Relaxed structures from a DFT study of these cases:
- an O vacancy near the interface of amorphous SiO2 on amorphous InGaZnO4
- an O vacancy with 2 N in place of 2 O beside it near the interface of amorphous SiO2 on amorphous InGaZnO4

They can include metastable forms and reference structures, such as a clean host or a free molecule. Learned potentials proposed many of the starting structures, and made any amorphous part.

A periodic cell (Ga20In20N2O147Si35Zn20, charge +4), relaxed in HSE06:
244
Lattice="11 0 0 0 11 0 0 0 26.3236" pbc="T T T"
O 7.623 10.171 0.2
Si 9.289 10.208 0.154
O 4.536 10.424 0.319
O 6.631 1.992 0.438
Zn 0.446 5.843 0.492
O 1.575 7.509 0.507
O 9.828 0.679 0.608
Ga 6.179 0.258 0.725
Zn 8.654 2.249 0.666
O 1.995 2.494 0.742
O 4.516 3.821 0.68
O 1.79 10.424 0.661
In 5.363 5.891 0.969
O 9.561 6.067 1.025
O 6.752 7.49 1.125
O 9.963 9.146 1.179
In 0.763 0.97 1.572
Ga 0.911 8.817 1.863
In 8.717 7.621 1.958
Zn 2.798 3.782 2.088
O 0.963 4.811 2.131
O 8.95 3.335 2.203
Zn 4.43 9.777 2.491
O 6.095 10.951 2.498
O 2.636 8.784 2.735
O 4.437 5.675 2.767
Ga 10.57 3.777 2.888
O 10.877 7.627 3.071
O 0.612 10.417 3.079
O 0.391 2.159 3.222
O 5.915 3.014 3.229
O 3.479 0.348 3.365
Zn 3.616 7.294 3.528
Zn 7.824 2.709 3.602
O 8.171 8.56 3.742
Zn 0.714 6.015 3.756
Zn 7.473 10.37 3.775
Ga 5.535 4.675 3.884
In 5.161 1.295 4.05
O 2.962 3.599 4.035
O 5.055 8.532 4.003
O 7.065 5.748 4.082
Ga 2.211 10.207 4.072
O 8.581 0.935 4.177
O 10.29 4.691 4.52
In 10.644 0.746 4.619
Zn 6.629 7.561 4.599
O 2.361 6.384 4.704
In 9.961 8.234 4.869
O 6.269 0.001 5.241
Ga 2.56 2.277 5.219
O 1.716 0.688 5.431
O 7.354 3.207 5.543
O 4.881 4.843 5.63
O 2.527 9.176 5.575
Ga 3.018 4.948 5.667
In 8.238 5.138 5.695
Zn 5.057 9.479 5.744
O 10.515 9.966 5.696
O 4.291 2.019 5.925
O 0.237 7.039 6.084
Zn 10.882 3.756 6.219
In 7.966 1.229 6.27
O 10.186 1.937 6.287
O 8.629 7.22 6.294
Ga 1.986 7.575 6.323
O 1.92 3.618 6.487
O 6.115 7.946 6.611
Ga 5.647 3.526 6.786
O 3.13 6.29 7.155
O 9.554 4.821 7.335
In 2.008 10.493 7.275
O 4.256 10.209 7.359
O 8.014 10.359 7.361
O 6.238 1.818 7.496
Zn 5.159 6.452 7.486
Zn 9.897 10.057 7.503
Ga 4.564 1.024 7.608
O 6.787 4.874 7.592
Ga 10.187 6.671 7.579
Ga 7.688 8.489 7.559
O 1.713 8.511 8.059
O 4.277 3.808 8.187
O 2.831 1.276 8.273
Zn 10.558 1.696 8.29
O 8.624 2.121 8.358
Ga 2.549 3.095 8.434
O 9.565 8.228 8.472
O 0.313 10.907 8.459
Ga 8.105 3.93 8.574
O 0.516 6.022 8.776
O 0.744 3.15 8.945
Ga 6.995 1.299 9.184
In 2.422 6.841 9.212
O 4.535 7.442 9.218
In 4.997 9.486 9.222
O 6.932 8.656 9.316
O 5.23 0.604 9.492
Zn 0.298 8.992 9.495
Ga 10.929 4.592 9.728
O 6.862 3.076 9.927
Zn 5.101 3.955 10.013
O 9.089 4.666 9.982
O 3.304 9.99 10.365
O 3.272 2.97 10.483
O 7.803 0.386 10.572
O 3.456 5.716 10.745
In 8.277 9.312 10.702
In 3.409 0.971 10.81
O 1.26 7.802 10.827
O 6.257 5.548 10.948
Ga 4.954 6.795 10.95
O 10.229 9.796 10.91
Ga 8.046 5.413 11.377
O 10.08 1.991 11.521
O 0.615 4.79 11.457
In 8.003 2.23 11.573
Zn 2.484 4.325 11.578
Ga 10.679 0.291 11.837
O 8.994 6.919 11.787
In 2.554 9.028 11.971
O 1.513 0.169 12.119
O 4.742 8.232 12.102
In 0.171 6.81 12.381
O 6.138 2.084 12.512
O 8.243 4.051 12.635
Zn 10.515 3.591 12.659
O 7.558 9.232 12.68
O 3.729 1.089 12.986
O 2.059 7.664 13.415
Ga 5.795 8.929 13.433
Zn 8.45 7.671 13.537
Si 5.234 1.259 13.604
O 9.977 10.723 13.558
N 2.896 4.367 13.723
Zn 7.915 10.903 13.735
O 10.572 5.281 13.765
O 5.891 10.755 13.799
O 10.319 8.108 13.856
In 1.863 0.892 14.112
O 0.137 2.303 14.115
O 8.402 1.754 14.195
In 6.915 3.388 14.286
Si 10.612 9.543 14.492
O 6.64 7.727 14.599
O 1.227 9.804 14.622
N 3.075 4.592 14.772
O 5.377 2.165 14.906
O 3.708 9.102 14.93
Si 9.778 2.192 15.004
O 6.191 5.121 14.977
Si 2.162 8.233 14.994
Si 9.861 5.234 15.2
O 8.561 6.234 15.267
O 9.299 3.71 15.46
Si 6.922 6.409 15.536
O 2.481 1.485 15.909
O 9.872 9.617 15.924
O 10.031 1.229 16.26
O 10.949 5.631 16.298
Si 4.087 9.533 16.486
O 5.317 10.566 16.495
O 7.834 10.923 16.727
Si 9.432 10.848 16.872
O 6.645 6.687 17.107
O 2.808 10.207 17.198
O 4.538 8.22 17.265
Si 6.427 0.247 17.438
Si 2.541 0.811 17.354
O 6.216 1.855 17.53
O 4.174 3.796 17.572
Si 0.395 5.601 17.821
O 1.981 5.218 17.949
Si 5.511 7.273 18.102
O 1.2 1.08 18.194
Si 4.899 2.485 18.205
O 3.753 1.373 18.294
Si 3.462 4.944 18.424
O 9.982 10.662 18.363
O 0.226 7.071 18.461
O 10.512 4.5 18.591
O 4.506 6.114 18.639
O 6.419 10.645 18.929
Si 10.964 0.705 19.136
O 10.065 2.016 19.418
O 6.18 8.054 19.355
O 5.397 3.024 19.664
O 2.433 8.025 19.685
Si 0.928 7.461 19.85
Si 10.331 3.527 19.862
Si 5.937 9.545 19.998
O 3.216 4.371 20.124
O 4.348 9.696 20.258
O 0.515 0.096 20.508
O 0.753 3.515 20.684
O 9.085 4.054 20.747
O 1.108 6.075 20.685
O 0.056 8.514 20.676
Si 4.764 3.883 20.836
Si 3.282 8.694 20.902
Si 1.759 4.684 21.061
O 5.417 5.309 21.117
O 6.651 9.788 21.409
Si 0.666 9.811 21.451
O 4.009 7.511 21.757
O 2.22 9.507 21.81
O 4.689 3.023 22.174
Si 5.096 6.431 22.249
Si 8.707 4.012 22.312
O 6.5 7.131 22.547
O 7.314 3.232 22.586
O 2.26 4.713 22.559
O 10.845 10.042 22.796
O 6.014 0.922 22.902
O 8.563 5.52 22.922
O 8.95 8.186 22.919
Si 6.714 10.464 22.886
O 10.006 3.389 23.046
Si 5.952 2.502 23.094
O 8.298 10.733 23.14
Si 7.941 6.98 23.239
Si 9.444 9.649 23.448
O 4.511 5.612 23.542
Si 3.007 5.105 23.941
O 6.06 9.553 24.034
O 5.598 2.914 24.61
Si 10.468 3.465 24.598
O 2.366 6.401 24.681
O 0.653 2.388 24.837
O 2.884 3.757 24.833
O 7.688 6.968 24.851
O 9.714 9.666 25.034
O 2.905 0.974 25.144
O 10.814 4.968 25.125
O 2.856 9.132 25.073
Si 2.168 2.421 25.44
O 9.062 3.208 25.399
In 8.639 5.292 25.739
Si 2.77 7.621 25.693
In 6.297 8.435 25.665
Si 3.021 10.527 25.916
Si 5.799 3.294 26.168
O 4.327 7.341 26.179
O 6.752 4.623 26.316

A periodic cell (Ga20In20N2O147Si35Zn20, charge +4), relaxed in HSE06:
244
Lattice="11 0 0 0 11 0 0 0 26.3236" pbc="T T T"
O 6.749 4.649 0.009
Si 9.284 10.225 0.139
O 7.619 10.192 0.176
O 4.529 10.454 0.308
O 6.624 2.018 0.428
Zn 0.456 5.872 0.459
O 1.573 7.543 0.498
O 9.821 0.702 0.575
Zn 8.651 2.27 0.643
O 1.784 10.445 0.639
Ga 6.178 0.281 0.698
O 1.99 2.511 0.716
O 4.503 3.854 0.678
In 5.359 5.922 0.973
O 9.576 6.107 1.006
O 6.754 7.517 1.128
O 9.958 9.179 1.18
In 0.75 0.994 1.536
Ga 0.916 8.848 1.853
In 8.724 7.643 1.955
O 8.966 3.4 2.145
Zn 2.8 3.789 2.074
O 0.984 4.849 2.097
Zn 4.447 9.795 2.467
O 6.121 10.967 2.472
O 2.645 8.814 2.718
O 4.455 5.722 2.776
Ga 10.583 3.824 2.851
O 10.89 7.665 3.07
O 0.622 10.45 3.061
O 0.392 2.201 3.168
O 5.93 3.061 3.192
O 3.516 0.363 3.339
Zn 3.611 7.326 3.528
Zn 7.845 2.787 3.552
Zn 0.742 6.049 3.719
O 8.182 8.586 3.733
Zn 7.527 10.412 3.731
Ga 5.554 4.711 3.879
In 5.201 1.324 4.003
O 2.978 3.628 4.016
O 5.059 8.562 3.989
Ga 2.231 10.248 4.044
O 8.606 1.003 4.108
O 7.089 5.783 4.074
O 10.314 4.745 4.484
In 10.671 0.794 4.578
Zn 6.637 7.589 4.569
O 2.362 6.417 4.706
In 9.978 8.267 4.869
O 6.327 0.032 5.208
Ga 2.593 2.313 5.225
O 1.73 0.721 5.386
O 7.399 3.265 5.483
O 4.901 4.89 5.626
O 2.452 9.211 5.556
Ga 3.029 4.977 5.661
In 8.257 5.186 5.704
Zn 5.119 9.513 5.704
O 10.345 10.055 5.677
O 4.349 2.051 5.857
O 0.239 7.1 6.115
In 8.022 1.287 6.194
O 10.238 1.999 6.234
Zn 10.924 3.823 6.176
O 8.642 7.268 6.312
Ga 1.994 7.608 6.332
O 1.94 3.651 6.466
O 6.131 7.972 6.595
Ga 5.684 3.559 6.757
O 3.128 6.319 7.151
O 9.589 4.856 7.331
O 4.28 10.2 7.298
In 2.04 10.536 7.252
O 6.306 1.872 7.419
Ga 4.656 1.016 7.513
Zn 5.149 6.486 7.464
Zn 9.87 10.123 7.523
O 7.964 10.475 7.482
O 6.836 4.876 7.59
Ga 10.183 6.715 7.598
Ga 7.686 8.532 7.561
O 2.918 1.298 8.117
O 1.759 8.557 8.083
Zn 10.656 1.746 8.229
O 4.315 3.855 8.154
O 8.717 2.136 8.288
O 0.337 10.934 8.43
Ga 2.642 3.059 8.492
O 9.565 8.293 8.482
Ga 8.145 3.912 8.571
O 0.492 6.065 8.816
Ga 7.183 1.19 9.037
O 0.833 3.165 8.974
In 2.414 6.852 9.222
O 4.522 7.444 9.215
In 4.988 9.467 9.174
O 5.403 0.549 9.328
O 6.925 8.616 9.3
Zn 0.331 9.04 9.498
Ga 10.967 4.593 9.738
O 6.92 2.993 9.883
Zn 5.218 3.991 9.916
O 9.127 4.6 10.01
O 7.923 0.351 10.505
O 3.442 2.92 10.472
O 3.535 10.124 10.544
In 8.299 9.279 10.65
O 3.439 5.709 10.723
O 6.264 5.544 10.85
O 1.297 7.839 10.832
Ga 4.935 6.775 10.943
O 10.242 9.746 10.948
In 4.102 1.048 10.98
Ga 8.03 5.346 11.366
Zn 2.562 4.25 11.528
O 0.689 4.748 11.466
O 10.032 1.931 11.621
In 7.918 2.139 11.598
O 9.02 6.822 11.789
Ga 10.641 0.222 11.93
In 2.528 9.122 11.997
O 5.901 1.57 12.191
O 4.714 8.13 12.17
O 1.413 10.987 12.335
In 0.214 6.788 12.393
Zn 10.663 3.486 12.643
O 7.982 3.977 12.628
O 7.537 9.175 12.615
O 3.693 0.911 13.169
O 2.011 7.699 13.419
Ga 5.824 8.84 13.412
Zn 8.439 7.613 13.483
Si 5.245 1.09 13.626
O 9.904 10.621 13.649
N 2.958 4.297 13.697
O 10.513 5.178 13.72
Zn 7.907 10.79 13.793
O 10.283 8.013 13.912
O 5.919 10.618 13.97
O 8.372 1.696 14.13
In 1.836 0.752 14.237
O 0.143 2.229 14.161
In 7.045 3.458 14.462
O 6.693 7.666 14.59
Si 10.534 9.439 14.592
O 5.533 2.17 14.744
N 3.098 4.537 14.749
O 1.123 9.712 14.834
Si 9.746 2.095 14.967
Si 2.11 8.159 15.039
O 3.595 9.098 15.02
O 6.172 5.101 15.183
Si 9.857 5.157 15.182
O 8.572 6.153 15.317
O 9.235 3.63 15.425
Si 6.955 6.41 15.614
O 2.517 1.439 15.98
O 9.721 9.512 15.989
O 9.96 1.143 16.237
O 10.974 5.515 16.261
Si 4.003 9.524 16.557
O 5.202 10.597 16.552
O 7.745 10.918 16.747
Si 9.339 10.792 16.898
O 6.702 6.788 17.165
O 4.523 8.222 17.312
O 2.745 10.181 17.33
Si 2.504 0.793 17.439
Si 6.346 0.251 17.462
O 6.135 1.863 17.519
O 4.125 3.778 17.584
Si 0.391 5.578 17.796
O 1.98 5.241 17.956
Si 5.517 7.295 18.142
O 1.125 1.099 18.2
Si 4.843 2.483 18.246
O 3.695 1.377 18.398
Si 3.456 4.955 18.429
O 0.196 7.057 18.414
O 9.906 10.661 18.387
O 10.505 4.485 18.575
O 4.538 6.092 18.633
O 6.366 10.671 18.96
Si 10.896 0.71 19.144
O 10.006 2.024 19.437
O 6.151 8.073 19.413
O 5.382 3.045 19.679
O 2.404 8.01 19.668
Si 0.89 7.455 19.81
Si 10.309 3.535 19.861
Si 5.893 9.569 20.032
O 3.201 4.396 20.133
O 4.301 9.707 20.275
O 0.468 0.098 20.505
O 0.014 8.516 20.627
O 0.736 3.516 20.677
O 9.066 4.088 20.734
O 1.058 6.075 20.658
Si 4.746 3.906 20.848
Si 3.238 8.686 20.893
Si 1.729 4.698 21.054
O 5.41 5.328 21.123
Si 0.62 9.8 21.428
O 6.612 9.826 21.434
O 3.971 7.509 21.748
O 2.167 9.488 21.796
O 4.664 3.046 22.185
Si 5.071 6.449 22.25
Si 8.685 4.035 22.298
O 7.296 3.249 22.57
O 2.225 4.75 22.553
O 6.466 7.162 22.557
O 10.808 10.035 22.776
O 5.991 0.952 22.933
O 8.531 5.539 22.909
O 8.913 8.202 22.908
Si 6.686 10.493 22.911
O 9.99 3.415 23.024
Si 5.934 2.534 23.102
Si 7.911 6.995 23.238
O 8.272 10.75 23.164
Si 9.415 9.657 23.447
O 4.489 5.628 23.54
Si 2.984 5.127 23.933
O 6.027 9.582 24.053
O 5.59 2.965 24.612
Si 10.455 3.487 24.576
O 2.353 6.421 24.684
O 0.638 2.407 24.814
O 2.87 3.773 24.815
O 7.672 6.978 24.85
O 9.71 9.66 25.027
O 2.894 0.992 25.118
O 10.805 4.987 25.107
O 2.858 9.153 25.057
Si 2.154 2.437 25.416
O 9.046 3.233 25.372
In 8.634 5.31 25.745
Si 2.768 7.647 25.686
In 6.293 8.45 25.667
Si 3.017 10.55 25.898
Si 5.79 3.326 26.174
O 4.324 7.364 26.173

A periodic cell (Ga20In20O150Si35Zn20), relaxed in r2SCAN:
245
Lattice="11 0 0 0 11 0 0 0 26.3236" pbc="T T T"
O 6.83 4.499 0.02
O 4.726 10.249 0.114
O 7.686 10.047 0.193
Si 9.355 10.05 0.169
O 6.717 1.852 0.405
O 9.919 0.522 0.623
Zn 8.76 2.112 0.649
O 4.586 3.661 0.622
Zn 0.47 5.697 0.609
O 1.598 7.375 0.559
O 1.984 2.367 0.703
O 1.99 10.291 0.748
Ga 6.248 0.127 0.774
In 5.415 5.766 1.006
O 9.563 5.958 1.028
O 6.696 7.444 1.171
O 10.009 8.97 1.186
In 0.87 0.784 1.633
Zn 2.932 3.626 2.001
In 8.671 7.501 1.978
Ga 1.008 8.583 1.978
O 9.051 3.189 2.199
O 1.076 4.675 2.217
O 6.134 10.779 2.531
O 4.342 5.451 2.724
Zn 4.666 9.43 2.829
Ga 10.676 3.619 2.906
O 2.73 8.492 2.872
O 10.963 7.405 3.112
O 0.663 10.194 3.12
O 6.069 2.863 3.172
O 0.434 1.979 3.263
O 3.606 10.972 3.372
Zn 7.891 2.497 3.567
O 3.368 2.821 3.669
O 8.2 8.539 3.713
Ga 5.515 4.491 3.834
Zn 3.692 7.02 3.771
Zn 7.456 10.292 3.916
In 5.053 1.265 4.041
O 7.029 5.604 3.96
Zn 0.835 5.859 3.964
Ga 2.263 10.017 4.118
O 8.613 0.829 4.272
O 5.173 8.225 4.322
O 10.375 4.501 4.545
In 10.676 0.654 4.749
In 10.004 8.185 4.826
Zn 6.857 7.38 4.92
O 2.451 6.151 4.959
Ga 2.622 2.256 5.214
O 6.219 10.925 5.316
O 1.767 0.624 5.403
O 4.837 4.646 5.539
In 8.393 4.932 5.452
O 7.312 3.124 5.622
O 2.601 9.08 5.671
O 10.593 9.857 5.803
O 8.636 6.956 5.89
O 4.308 1.905 6.01
Zn 5.086 9.345 5.999
O 0.234 7.002 6.125
Ga 3.197 5.007 6.318
In 7.932 1.217 6.41
O 10.128 1.889 6.369
O 1.904 3.581 6.356
Zn 10.909 3.673 6.416
Ga 1.94 7.566 6.503
Ga 5.648 3.491 6.791
O 6.25 7.935 6.972
O 9.482 4.774 7.333
In 2.028 10.499 7.261
O 3.067 6.435 7.45
Ga 10.043 6.624 7.53
O 8.2 10.492 7.531
O 4.272 10.137 7.595
Ga 4.542 0.957 7.723
O 6.176 1.818 7.683
O 6.642 4.897 7.694
Zn 10.073 9.819 7.686
Ga 7.551 8.81 7.926
O 4.041 3.928 7.963
O 1.603 8.627 8.19
O 2.775 1.261 8.256
O 9.254 8.113 8.325
Zn 10.391 1.656 8.399
Zn 5.675 6.588 8.375
O 0.356 -0.001 8.483
O 8.527 2.208 8.514
Ga 2.428 3.042 8.478
Ga 7.988 4.01 8.654
O 0.586 3.247 8.792
O 0.395 6.145 8.802
In 2.309 6.966 9.409
Ga 6.863 1.444 9.466
O 4.383 7.613 9.517
O 6.867 9.059 9.636
O 5.066 0.688 9.733
Ga 10.797 4.673 9.694
In 4.786 9.591 9.774
Zn 4.872 4.107 9.887
O 6.654 3.281 9.976
O 8.963 4.899 9.969
Zn 0.96 9.642 9.996
O 3.161 3.035 10.285
O 6.275 6.058 10.462
O 3.474 5.565 10.612
O 2.866 10.104 10.763
O 7.702 0.673 10.919
In 8.394 9.587 10.928
O 10.333 10.316 10.854
In 3.162 1.115 10.983
O 1.401 7.995 11.11
Ga 7.929 5.834 11.251
Ga 4.78 6.719 11.347
O 9.786 2.517 11.442
O 0.547 4.965 11.36
Zn 2.378 4.262 11.558
O 8.969 7.292 11.683
Ga 10.585 0.886 11.822
In 7.757 2.665 11.849
O 1.285 1.582 11.972
O 4.769 8.484 12.071
O 5.728 2.497 12.388
In 0.154 6.896 12.369
Zn 10.591 3.824 12.646
O 7.619 4.644 12.63
In 2.704 8.924 12.746
O 7.581 9.447 12.846
O 3.616 1.094 13.07
O 4.572 5.704 13.109
O 9.934 0.045 13.404
O 2.193 6.857 13.423
O 2.453 4.157 13.49
Si 5.117 1.518 13.565
Zn 8.519 7.875 13.58
Ga 5.765 9.18 13.555
O 5.938 0.113 13.685
Zn 7.916 0.202 13.665
O 10.24 5.491 13.669
O 10.413 8.381 13.705
O 1.376 10.157 13.781
In 5.958 4.204 13.927
Si 3.118 5.611 13.925
In 1.907 2.006 13.994
O 8.222 2.083 14.027
Si 10.837 9.88 14.15
O 10.864 2.666 14.173
O 6.65 7.737 14.43
O 4.086 9.197 14.541
O 5.102 2.511 14.815
Si 9.467 2.526 14.996
Si 9.76 5.434 15.211
O 8.659 6.63 15.442
O 3.423 5.63 15.517
O 9.089 4.007 15.555
O 6.359 5.281 15.571
Si 7.004 6.713 15.653
O 10.355 10.014 15.708
O 2.138 2.011 15.972
Si 4.057 9.673 16.107
O 9.708 1.526 16.241
O 0.042 5.659 16.156
O 5.383 10.573 16.316
O 2.743 10.503 16.527
O 7.897 10.725 16.543
Si 9.5 10.982 16.676
Si 3.596 5.096 17.041
Si 2.482 0.998 17.143
O 4.409 3.724 17.096
O 6.65 7.39 17.076
O 4.214 8.442 17.133
Si 6.51 0.16 17.291
O 6.325 1.763 17.433
O 2.097 4.921 17.66
Si 0.58 5.476 17.653
Si 5.258 7.481 17.904
O 3.796 1.397 18.027
Si 4.972 2.506 17.962
O 4.453 6.092 18.002
O 1.272 0.958 18.215
O 9.959 10.725 18.197
O 0.557 6.959 18.315
O 10.593 4.507 18.507
O 6.437 10.521 18.783
Si 10.94 0.691 19.053
O 10.066 2.03 19.316
O 5.352 3.063 19.447
O 5.731 8.049 19.359
O 2.594 8.045 19.652
Si 10.337 3.542 19.778
Si 1.132 7.348 19.756
Si 5.85 9.573 19.943
O 3.123 4.044 20.436
O 4.323 9.915 20.384
O 0.336 0.019 20.461
O 0.147 8.387 20.509
O 1.285 6.008 20.638
O 0.653 3.48 20.707
Si 4.697 3.827 20.69
O 9.099 4.081 20.705
O 5.31 5.316 20.922
Si 3.325 8.765 20.913
Si 1.763 4.551 21.116
Si 0.613 9.706 21.339
O 6.704 9.729 21.304
O 4.05 7.6 21.797
O 2.17 9.515 21.761
O 4.902 2.963 22.046
Si 5.029 6.356 22.128
Si 8.788 3.943 22.284
O 6.479 6.939 22.509
O 7.477 3.047 22.553
O 1.926 4.644 22.716
O 10.811 9.834 22.714
Si 6.738 10.341 22.821
O 6.05 0.805 22.896
O 8.905 8.042 22.941
Si 6.059 2.405 23.019
O 10.102 3.356 23.017
O 8.559 5.395 23.029
O 8.318 10.608 23.126
Si 7.872 6.857 23.282
O 4.381 5.49 23.37
Si 9.439 9.501 23.443
Si 2.928 4.976 23.921
O 6.102 9.354 23.913
O 5.723 2.848 24.547
Si 10.534 3.348 24.579
O 0.704 2.242 24.766
O 2.947 3.603 24.809
O 2.367 6.25 24.763
O 7.612 6.871 24.893
O 9.772 9.547 25.02
O 2.962 0.83 25.139
O 2.876 8.984 25.088
O 10.878 4.824 25.201
Si 2.205 2.276 25.41
O 9.114 3.057 25.356
In 8.69 5.183 25.695
Si 2.786 7.48 25.736
In 6.204 8.405 25.688
Si 3.135 10.385 25.916
Si 5.889 3.163 26.126
O 4.348 7.197 26.189
